With PBEsol, we obtain for N substituting for O (next to 1 Nb and 1 V) in VNbO4 in Imm2 (25% N) a DOS near EF (about ±0.4 eV) of 0.342 states/eV per atom, a spin polarization near EF of 70.91 %, a total spin moment per cell of 1 Bohr magnetons and a maximum site-projected spin moment of 0.611 Bohr magnetons.

Calculations on IrRhO4 in Cmmm with MACE-MPA-0 (machine-learned potential) yield a volume of 11 A^3/atom.